DFT results

ωB97X-D3(BJ) run on reactant complex of the gas-phase protolysis Ir(Me-amd)(CO)2 + HI → IrI(CO)2 + HMe-amd, singlet; HMe-amd: N,N'-dimethylacetamidine, Me-amd: N,N'-dimethylacetamidinate finished: interatomic distance R(Ir-N) for the bond cleaved during the reaction = 2.08 Å, MBO of the Ir–N bond that breaks in the reaction = 1.09, interatomic distance R(H-I) for the bond cleaved during the reaction = 1.75 Å, MBO of the H–I bond that breaks in the reaction = 0.68, d(Ir–I) for the bond formed by the reaction = 3.56 Å, Mayer bond order (MBO) of the Ir–I bond created during the reaction = 0.18